Computed values

compound & space group & system & method & remark & result \\
\hline
3C-SiC & F-43m & interstitial Cu, in the growth that favours it most, with chemical potentials relative to the elements of 0 eV for Cu & r2SCAN with HSE06 band edges + a hydrogenic model with r2SCAN's band mass & a lower state may be missing; not checked against measurements & defect formation energy of the 0 charge state for EF at the valence band edge 5.30 eV \\
ceria (CeO2) & Fm-3m & Zn on Ce's site, in the growth that favours it most, with chemical potentials relative to the elements of -2.18 eV for Zn and -8.97 eV for Ce & r2SCAN with HSE06 band edges & not checked against measurements & defect formation energy of the +4 charge state for EF at the valence band edge -0.10 eV; defect formation energy of the +3 charge state for EF at the valence band edge 0.67 eV; defect formation energy of the +2 charge state for EF at the valence band edge 1.64 eV; defect formation energy of the +1 charge state for EF at the valence band edge 2.62 eV; defect formation energy of the 0 charge state for EF at the valence band edge 3.84 eV; defect formation energy of the -1 charge state for EF at the valence band edge 5.94 eV \\
tungstenite (S₂W) & P6₃/mmc & carbon atom occupying a sulfur lattice site, at the chemical-potential limit giving the lowest formation energy, Δμ(C) = 0 eV, Δμ(S) = -1.17 eV (elemental references) & r2SCAN+rVV10 with HSE06 band edges & not checked against measurements & defect formation energy of the 0 charge state for EF at the valence band edge 2.62 eV; defect formation energy of the -1 charge state for EF at the valence band edge 3.27 eV; defect formation energy with EF halfway between the VBM and CBM 2.48 eV \\
rutile GeO₂ & - & boron atom occupying an oxygen lattice site, at the chemical-potential limit giving the lowest formation energy, Δμ(B) = -2.26 eV, Δμ(O) = -2.73 eV (elemental references) & r2SCAN with HSE06 band edges & an unsure finite-size correction; not checked against measurements & defect formation energy of the +5 charge state for EF at the valence band edge -6.14 eV; defect formation energy of the +4 charge state for EF at the valence band edge -4.35 eV; defect formation energy with EF halfway between the VBM and CBM 3.16 eV \\
zincblende AsIn & - & oxygen atom occupying an arsenic lattice site, at the chemical-potential limit giving the lowest formation energy, Δμ(O) = -3.19 eV, Δμ(As) = -0.72 eV (elemental references) & r2SCAN+rVV10 with HSE06 band edges + a hydrogenic model with r2SCAN's band mass & not checked against measurements & defect formation energy of the 0 charge state for EF at the valence band edge 1.76 eV \\
alpha-As₂Te₃ & C2/m & ruthenium interstitial, optimal growth conditions for doping, Ru at -1.46 eV on a chemical-potential scale where the pure element is 0 & r2SCAN+rVV10 with HSE06 band edges & a lower state may be missing; the defect may not keep this charge in a larger cell; not checked against measurements & defect formation energy of the +3 charge state for EF at the valence band edge 1.51 eV \\
ZrSiO4 & I41/amd & As on Si's site, in the growth that favours it most, with chemical potentials relative to the elements of -0.79 eV for As and -6.15 eV for Si & r2SCAN with HSE06 band edges & not checked against measurements & defect formation energy of the +1 charge state for EF at the valence band edge -2.81 eV; defect formation energy of the 0 charge state for EF at the valence band edge 1.74 eV; defect formation energy of the -1 charge state for EF at the valence band edge 5.67 eV; defect formation energy with EF halfway between the VBM and CBM 0.42 eV \\
rhombohedral YOF & R-3m & B on F's site, in the growth that favours it most, with chemical potentials relative to the elements of -0.64 eV for B and -5.94 eV for F & r2SCAN with HSE06 band edges & not checked against measurements & defect formation energy of the -3 charge state for EF at the valence band edge 21.42 eV \\
ordered In₀.₁₂₅Al₀.₈₇₅N & Cm & zirconium atom occupying an indium lattice site, ordered alloy, μ(Zr) = -3.96 eV, μ(In) = 0 eV, with μ = 0 for each pure element & r2SCAN with HSE06 band edges & not checked against measurements & defect formation energy of the +1 charge state for EF at the valence band edge -1.52 eV; defect formation energy with EF halfway between the VBM and CBM 0.75 eV \\
rhombohedral LiNbO₃ & R3c & phosphorus interstitial, optimal growth conditions for doping, P at -0.66 eV on a chemical-potential scale where the pure element is 0 & r2SCAN with HSE06 band edges + a polaron self-interaction correction & a lower state may be missing; not checked against measurements & defect formation energy of the +2 charge state for EF at the valence band edge -4.94 eV \\
B3 AlAs & - & lithium interstitial, optimal growth conditions for doping, Li at -0.69 eV on a chemical-potential scale where the pure element is 0 & r2SCAN with HSE06 band edges & a lower state may be missing; not checked against measurements & defect formation energy of the +1 charge state for EF at the valence band edge -0.86 eV; defect formation energy with EF halfway between the VBM and CBM 0.19 eV \\
zinc-blende ZnSe & F-43m & C on Se's site, in the growth that favours it most, with chemical potentials relative to the elements of 0 eV for C and -1.7 eV for Se & r2SCAN with HSE06 band edges & not checked against measurements & defect formation energy of the 0 charge state for EF at the valence band edge 4.80 eV; defect formation energy of the -1 charge state for EF at the valence band edge 5.01 eV; defect formation energy of the -2 charge state for EF at the valence band edge 6.31 eV; defect formation energy with EF halfway between the VBM and CBM 3.80 eV \\
1T-HfS2 & P-3m1 & Ru on Hf's site, in the growth that favours it most, with chemical potentials relative to the elements of -1.91 eV for Ru and -5.1 eV for Hf & r2SCAN+rVV10 with HSE06 band edges & a lower state may be missing; not checked against measurements & defect formation energy of the +2 charge state for EF at the valence band edge 1.96 eV \\
wurtzite OZn & - & bromine atom occupying an oxygen lattice site, at the chemical-potential limit giving the lowest formation energy, Δμ(Br) = -1.57 eV, Δμ(O) = -3.28 eV (elemental references) & r2SCAN with HSE06 band edges & not converged with the cell's size; not checked against measurements & defect formation energy of the +1 charge state for EF at the valence band edge -1.26 eV; defect formation energy with EF halfway between the VBM and CBM 0.01 eV \\
α-AlF₃ & R3̄c & oxygen atom occupying a fluorine lattice site, at the chemical-potential limit giving the lowest formation energy, Δμ(O) = -1.1 eV, Δμ(F) = -2.96 eV (elemental references) & r2SCAN with HSE06 band edges & not checked against measurements & defect formation energy of the +1 charge state for EF at the valence band edge 0.03 eV; defect formation energy of the 0 charge state for EF at the valence band edge 1.93 eV; defect formation energy of the -1 charge state for EF at the valence band edge 7.16 eV; defect formation energy with EF halfway between the VBM and CBM 1.90 eV \\
Si2ON2 & Cmc21 & S on O's site, in the growth that favours it most, with chemical potentials relative to the elements of -1.14 eV for S and -4.66 eV for O & r2SCAN with HSE06 band edges + a polaron self-interaction correction & not converged with the cell's size; not checked against measurements & defect formation energy of the +1 charge state for EF at the valence band edge -0.19 eV \\
zincblende InP & F4̄3m & molybdenum atom occupying an indium lattice site, at the chemical-potential limit giving the lowest formation energy, Δμ(Mo) = -0.74 eV, Δμ(In) = 0 eV (elemental references) & r2SCAN+rVV10 with HSE06 band edges & not converged with the cell's size; not checked against measurements & defect formation energy of the +2 charge state for EF at the valence band edge 1.99 eV \\
rutile O₂Sn & - & chlorine interstitial, optimal growth conditions for doping, Cl at -1.2 eV on a chemical-potential scale where the pure element is 0 & r2SCAN with HSE06 band edges + a polaron self-interaction correction & a lower state may be missing; not checked against measurements & defect formation energy of the 0 charge state for EF at the valence band edge 6.67 eV \\
ordered Hf₀.₅Zr₀.₅O₂ & P2₁ & tantalum atom occupying a hafnium lattice site, chemically ordered alloy, growth conditions giving the lowest formation energy, Δμ(Ta) = -0.09 eV, Δμ(Hf) = -2.83 eV with respect to elemental Ta and Hf & r2SCAN with HSE06 band edges & not checked against measurements & defect formation energy of the +1 charge state for EF at the valence band edge -3.90 eV; defect formation energy of the 0 charge state for EF at the valence band edge 0.70 eV; defect formation energy of the -1 charge state for EF at the valence band edge 5.61 eV; defect formation energy of the -2 charge state for EF at the valence band edge 10.61 eV; defect formation energy of the -3 charge state for EF at the valence band edge 15.63 eV; defect formation energy with EF halfway between the VBM and CBM -1.05 eV \\
cubic SrTiO3 & Pm-3m & Na on Sr's site, in the growth that favours it most, with chemical potentials relative to the elements of -2.38 eV for Na and -5.94 eV for Sr & r2SCAN with HSE06 band edges & not checked against measurements & defect formation energy of the +1 charge state for EF at the valence band edge 1.05 eV; defect formation energy of the -1 charge state for EF at the valence band edge 1.97 eV; defect formation energy with EF halfway between the VBM and CBM 0.30 eV \\
zincblende AlP & F4̄3m & boron interstitial, optimal growth conditions for doping, B at -0.13 eV on a chemical-potential scale where the pure element is 0 & r2SCAN with HSE06 band edges & a lower state may be missing; an unsure finite-size correction; not checked against measurements & defect formation energy of the +3 charge state for EF at the valence band edge 1.86 eV \\
GaInO₄Zn & R3m & phosphorus atom occupying a gallium lattice site, at the chemical-potential limit giving the lowest formation energy, Δμ(P) = -1.35 eV, Δμ(Ga) = -0.8 eV (elemental references) & r2SCAN with HSE06 band edges + a hydrogenic model with r2SCAN's band mass & not checked against measurements & defect formation energy of the +1 charge state for EF at the valence band edge -0.18 eV; defect formation energy of the 0 charge state for EF at the valence band edge 2.82 eV \\
α-Ga2O3 & R-3c & interstitial As, with the pure elements as reservoirs & HSE06 & a lower state may be missing; the guest may have taken a host atom's site; an unsure finite-size correction; not checked against measurements & defect formation energy of the +5 charge state for EF at the valence band edge -8.40 eV \\
rutile (O₂Ti) & - & boron atom occupying an oxygen lattice site, at the chemical-potential limit giving the lowest formation energy, Δμ(B) = -0.83 eV, Δμ(O) = -3.71 eV (elemental references) & r2SCAN with HSE06 band edges + a polaron self-interaction correction & not checked against measurements & defect formation energy of the +4 charge state for EF at the valence band edge -10.34 eV \\